Calculated properties

Within DFT-PBEsol, P incorporated on the Mg sublattice in MgO3V [#63] (sublattice concentration 1/6) (remark: doubtful) is found to have a calculated largest gap near E_F of 1.121 eV.